Calculated properties

compound; system; theory; remark; result
bare α-quartz SiO₂(0001) surface, its dangling bonds closed by Si–O–Si bridges, with HCl added (0.7 per nm²); recoil ejection of Cl from the surface, outermost Cl coordinated to 1 Si of the surface, one run after a 6.191 eV kick straight out along the normal, lateral cell area 1.44 nm², 0 K; r2SCAN molecular dynamics; -; "vertical rise Δz of Cl at 10.3 fs 0.57 Å; vertical rise Δz of Cl at 20.8 fs 1.05 Å; vertical rise Δz of Cl at 34.3 fs 1.53 Å; vertical rise Δz of Cl at 52.3 fs 2.01 Å; vertical rise Δz of Cl at 76.3 fs 2.52 Å; vertical rise Δz of Cl at 104.8 fs 3.01 Å"
amorphous In-Ga mixed oxide with a molar In-to-Ga ratio of 1:2; In atom (bonded to 6 O at 2.10 to 2.48 Å), melt-quench model no. 7, without defects; LAK on r2SCAN geometries; "such values missed their lab check, which had only other elements; a learned potential made the glass"; ¹¹⁵In C_Q 337 MHz
pre-reaction complex of the gas-phase protolysis Zr(OH)₂Cl₂ + H₂O → Zr(OH)₃Cl + HCl; singlet state; ωB97M-V//ωB97X-D3(BJ); not checked against measurements; H − H(separated reactants) at 298 K -61.2 kJ mol⁻¹
single Co adatom at a close-packed step of Au(100); -; r2SCAN+rVV10; -; E(step foot) − E(terrace) -0.218 eV
vacant O site near the boundary between non-crystalline ZrO₂ and non-crystalline Al₂O₃; within a-Al₂O₃, 1.9 Å beyond interface 1, first shell of 3 Al; HISS; "one site in one model; includes a wider rearrangement of the stack; not converged with the cell's size; a lower structure may be missing; the same calculation in HSE06 missed its lab check"; defect effective U parameter centered on charge state +1 -3.30 eV
the reactant complex of the gas-phase protolysis W(OH)2Br3 + H2O → W(OH)3Br2 + HBr; doublet; ωB97X-D3(BJ); -; "S_rel (298 K, 1 bar, separated reactants as zero) -143.4 J/(mol K); sum of Hirshfeld atomic charges Σq over the fragment from reactant 1 -0.22 e; α minus β electron population on the first reactant's atoms 0.99"
gas-phase addition of H₂S to RuO₄ to form RuO₃(OH)(SH); -; CCSD(T)//ωB97X-D3(BJ); "not checked against measurements; a species has a lower, rearranged form; a ground state's spin is unsure"; ΔH_rxn at 298 K 51.2 kJ mol⁻¹
Ge(110)-Cl surface; neutral As atom on Ge's site, periodic surface cell, 1.36 nm²; HSE06-D3(BJ)//r2SCAN+rVV10; "r2SCAN+rVV10 missed its lab check; includes the strain of a crowded layer"; "surface segregation energy from the 6th atomic layer, negative if favorable -0.20 eV; segregation energy from the sixth to the fourth atomic layer, negative if favourable -0.04 eV; surface segregation energy from the sixth layer, with the Cl at the top-layer site going to ½ Cl₂ gas (negative if favored) -0.31 eV"
amorphous HfO₂/amorphous InGaZn₄O₇ heterostructure; "O vacancy (charge 0; 0.6 Å into the amorphous InGaZn4O7 from the interface; nearest its centre are Ga at 1.5 Å, Hf at 2.0 Å and Zn at 2.0 Å) in a stack"; PBEsol on HSE06 geometries; "atoms' shifts narrowly missed their lab check; one small model of the interface"; "mean initial-state O 1s core-level shift (CLS) in binding energy due to the defect for 2 atoms at 3.0 Å from its centre (lower in value of 2 inequivalent sets there) -0.26 eV; defect-induced initial-state O 1s binding-energy shift averaged over 2 atoms 3.0 Å from the defect center (higher-valued of 2 site types at that distance) 0.04 eV; defect-induced initial-state ΔEB(Zn 2p) for one atom at a distance of 3.1 Å from the defect center 0.12 eV; initial-state O 1s core-electron binding energy shift (ΔCEBE) induced by the defect on one atom lying 3.2 Å from its centre, the lower in value of 2 classes at that radius -0.04 eV; initial-state O 1s core-electron binding energy shift (ΔCEBE) induced by the defect on one atom lying 3.2 Å from its centre, the higher in value of 2 classes at that radius 0.06 eV; defect-induced initial-state ΔEB(Hf 4f) for one atom at a distance of 3.5 Å from the defect center 0.00 eV"
NH₂/a-Si₃N₄ (4.3 F nm⁻², 4.3 NH nm⁻²); non-dissociative adsorption, θ = 0.86 nm⁻²; r2SCAN+rVV10; "one small patch, and a learned potential made the glass; the surface is metastable, as it has a lower form; a bond of the surface opens"; "shortest adsorbate–surface N–Si distance 1.71 Å; largest change in N–H bond distance upon adsorption -0.020 Å"
amorphous In-Zn mixed oxide with a molar In-to-Zn ratio of 1:1; "O atom (bonded to 1 In and 2 Zn; 2.55 Å from the defect) at an O vacancy with one H 3.6 Å away (charge -1; as H on metal; the missing O was bonded to 1 In and 3 Zn; the metals nearest to the vacant site are In at 2.0 Å, Zn at 2.1 Å, In at 2.4 Å, In at 2.6 Å and Zn at 3.1 Å)"; HSE06 on r2SCAN geometries; "such values missed their lab check; a learned potential made the glass; it may ionize in a larger cell; metals trap two of the electrons, and in HSE06 such forms are almost never as stable as charge +1"; ¹⁷O quadrupolar coupling constant C_Q -4.88 MHz
NH₃-assisted oxidation by H₂O₂ in water of the Ge-Si bond in a GeH(SiH₃)₂-SiH₃ cluster representing SiGe; stepwise oxidation, alternative to the lowest path found, 3 added explicit waters, 1 M preassembled etchant; PBE0-D3(BJ)/SMD//B3LYP-D4; "this method missed its lab check; ωB97M-V's barriers for Ge and SiGe are far above those from measured etch rates"; Gibbs energy of activation at 25 °C taken as the largest increase from the reactants or any preceding minimum 81.5 kJ mol⁻¹